| Crystal | Space group | Theory | Result |
|---|---|---|---|
| monoclinic Fr₂MnBr₄ | P2₁/m, #11 | r2SCAN+U+rVV10 | largest spin moment within a sphere 4.39 μB |
| Rb2NbBr5Cl | I4mm | r2SCAN+rVV10 | largest spin moment within a sphere 0.61 μB |
| monoclinic Ca₂LaRuO₆ | Pc, #7 | r2SCAN | largest spin moment within a sphere 1.60 μB; best other order less best altermagnet -0.6 meV per magnetic atom |
| tetragonal CrCo₂Pd₉ | P4/mmm, #123 | r2SCAN | largest spin moment within a sphere 3.36 μB |